compound, symmetry, system, functional, remark, volume [Å³ per atom]
WCu4, I4/mmm, -, DFT-PBEsol, -, 12
Sn4CO, P2/m, -, DFT-PBEsol, -, 19
In3GaBNP4, No. 8, -, hybrid DFT (HSE06), -, 19
Ni-Mg-In-Sn compound Ni4Mg2In5Sn, No. 111, -, DFT (LDA), -, 18
InAl5N4P2, No. 146, -, DFT-PBEsol, -, 15
Ni-Al compound NiAl2, No. 225, -, DFT-PBEsol, -, 15
lithium sulfide (LiS8), No. 2, P = 1.5 GPa, HSE06+D3(BJ), -, 19
cobalt palladium arsenide (CoPdAs), No. 216, -, r²SCAN+rVV10, "doubtful: a missing or small moment may come from starting with too little spin, or none", 15
Pb4STe3, No. 12, -1.5% axial strain in the [010] direction, MACE-MPA-0 (machine-learned potential), -, 33
TaPt, P4/mmm, -, r²SCAN+SOC, -, 16
Ti2Rh, I4/mmm, -, DFT (r2SCAN), -, 15
YBiO2I2, P4mm, +1% biaxial strain in the (001) plane, MACE-MPA-0+D3(BJ) (machine-learned potential), -, 24